{"formula": "LiMnSeTe", "sg": "Cm", "case": "-1.5% uniaxial strain along [100]", "xc": "DFT (PBEsol)", "maximum distance from Se to its first-shell neighbors [angstrom]": 2.521, "average strain perpendicular to the loading direction [%]": 0.558}
{"formula": "ordered Al2S1.5Se1.5", "sg": "#10", "case": "-1.5% strain applied along the [100] axis", "xc": "PBE+D3(BJ)", "maximum distance from Se to its first-shell neighbors [angstrom]": 2.713, "average strain perpendicular to the loading direction [%]": 0.344}
{"formula": "VCrSe4", "sg": "#74", "xc": "DFT (PBE)", "maximum distance from Se to its first-shell neighbors [angstrom]": 2.510}
{"formula": "ZnBeSeTe", "sg": "#25", "case": "under biaxial strain of +1.2% in the (100) plane", "xc": "PBE+D3(BJ)", "maximum distance from Se to its first-shell neighbors [angstrom]": 2.441, "out-of-plane strain normal to (100) [%]": -0.247}
{"formula": "PdPtTe2Se2", "sg": "#6", "case": "at 1 GPa", "xc": "DFT (PBE)", "maximum distance from Se to its first-shell neighbors [angstrom]": 2.655, "relative change in volume ΔV/V0 [%]": -1.904}
{"formula": "W3MoSe6Te2", "sg": "Pm", "case": "-0.8% biaxial strain in the (001) plane", "xc": "PBE+D3(BJ)", "maximum distance from Se to its first-shell neighbors [angstrom]": 2.541, "out-of-plane strain normal to (001) [%]": 0.346}
{"formula": "ordered ZnS0.5Se0.25Te0.25", "sg": "#25", "xc": "DFT (PBEsol)", "maximum distance from Se to its first-shell neighbors [angstrom]": 2.440}
{"formula": "Pd7Se2", "sg": "P21/c", "case": "-1.2% biaxial strain in the (010) plane", "xc": "DFT (PBEsol)", "maximum distance from Se to its first-shell neighbors [angstrom]": 2.785, "out-of-plane strain normal to (010) [%]": 1.652}
{"formula": "Na2Ge2Se5", "sg": "Cmcm", "case": "-1.6% uniaxial strain along [010]", "xc": "DFT (PBEsol)", "maximum distance from Se to its first-shell neighbors [angstrom]": 2.395, "average strain perpendicular to the loading direction [%]": 0.505}
{"formula": "ordered Sr0.75Ca0.25Se", "sg": "#65", "case": "under biaxial strain of -0.8% in the (001) plane", "xc": "DFT (PBE)", "maximum distance from Se to its first-shell neighbors [angstrom]": 3.158, "out-of-plane strain normal to (001) [%]": 0.527}
{"formula": "Ga4TeSe2S", "sg": "Cm", "case": "-1.2% biaxial strain in the (001) plane", "xc": "rev-vdW-DF2", "maximum distance from Se to its first-shell neighbors [angstrom]": 2.467, "out-of-plane strain normal to (001) [%]": 0.872}
{"formula": "ZrSSe", "sg": "#12", "case": "+1.5% strain applied along the [010] axis", "xc": "PBE+D3(BJ)", "maximum distance from Se to its first-shell neighbors [angstrom]": 2.707, "average strain perpendicular to the loading direction [%]": -0.269}
{"formula": "WNbS3Se", "sg": "#12", "case": "under biaxial strain of -0.75% in the (100) plane", "xc": "PBE+D3(BJ)", "maximum distance from Se to its first-shell neighbors [angstrom]": 2.568, "out-of-plane strain normal to (100) [%]": 0.209}
{"formula": "MoW2TaSe8", "sg": "#25", "case": "under biaxial strain of +1% in the (010) plane", "xc": "PBE+D3(BJ)", "maximum distance from Se to its first-shell neighbors [angstrom]": 2.585, "out-of-plane strain normal to (010) [%]": -0.341}
{"formula": "orthorhombic germanium(II) selenide", "case": "under biaxial strain of -1.6% in the (100) plane", "xc": "rev-vdW-DF2", "maximum distance from Se to its first-shell neighbors [angstrom]": 2.596, "out-of-plane strain normal to (100) [%]": 0.578}
{"formula": "Co2GeS2Se", "sg": "#4", "case": "under biaxial strain of +2.4% in the (010) plane", "xc": "DFT (PBEsol)", "maximum distance from Se to its first-shell neighbors [angstrom]": 2.416, "out-of-plane strain normal to (010) [%]": -0.829}